otherwise clean 2×2-reconstructed InP(111)A, reaction H* → H(g) (desorption of a radical) at a surface In atom, a neighbouring P bears nothing, 1.80 nm² cell; HSE06-D3(BJ)//r²SCAN+rVV10 (remark: not checked against measurements); reaction energy for desorption: 1.17 eV
diamond(001) (2×1), H-covered apart from the site, reaction NH2* → NH2(g) (desorption of a radical) at a surface C atom, a neighbouring C bears H, 1.01 nm² cell; ωB97M-V//r²SCAN+rVV10 (remark: not checked against measurements); reaction energy for desorption: 4.30 eV
otherwise adsorbate-free AlAs(110) surface, reaction In(CH3)2* → InCH3* + CH3(g) (desorption of a radical) at a surface As atom, 1.36 nm² cell; HSE06-D3(BJ)//r²SCAN+rVV10 (remark: not checked against measurements); reaction energy for desorption: 2.39 eV